At the DFT (LDA) level, the (001) surface of Co₂Sc₅ (C2/c) (9.5 Å film) (remark: doubtful: it includes the strain energy of another functional's geometry) shows a surface energy of 1.60 J/m2.

At the DFT-HSE06 level, the (112̄0) surface of FrICl₂ (R3̄m) (9.5 Å film) shows a calculated band gap of 3.37 eV.

According to r2SCAN+D3(BJ)-ATM, a neutral palladium vacancy defect (VPd) (site 1 of 3) in SnPd₅ (Cmmm) (36-atom cell) has a density of states within about 0.4 eV of the Fermi level of 0.641 states/eV per atom.

According to rVV10, a neutral N vacancy (site 5 of 6) in Ga3AlB4N8 (Cm) (32-atom cell) has a net spin moment of the cell of 1 μB and a largest spin moment on one atom of 0.073 μB.

At the rev-vdW-DF2 level, a sheet of SnGeSe3 (P-31m) (2 layers) shows a cleavage energy of 0.32 J/m2.

According to DFT-HSE06, silver replacing manganese (AgMn) in a sheet of MnCa₂I₆ (1 in 4) (remark: doubtful: the cell's symmetry or starting geometry may have kept it from a lower structure) has an ionization energy of 6.71 eV.

According to DFT-PBEsol, a neutral carbon vacancy defect (VC) in Sc₈C₃NS₃ (R3̄m) (30-atom cell, from the pure elements) has a defect formation energy of 1.73 eV.

At the DFT-PBEsol level, TlHg₂WF₆ (Immm) shows a volume of 22.0 Å³/atom.

According to MS1, neutral carbon at an interstitial site (Cᵢ) in Ni₄Pd₃IrSi₈ (Cm) (32-atom cell) has a density of states within about 0.4 eV of the Fermi level of 0.285 states/eV per atom.

At the WC level, the (100) surface of SnHfSe₂Te₂ (C2/m) (12.4 Å film) shows a density of states within about 0.2 eV of the Fermi level of 0.453 states/eV per atom.

At the DFT-HSE06 level, a neutral vanadium self-interstitial in GaCrV₂O₆ (R3) (40-atom cell) (remark: doubtful) shows a calculated widest gap near the Fermi level of 0.564 eV.

According to DFT-PBEsol, AuAgPdCr (Pmmm) has a bulk modulus of 155 GPa.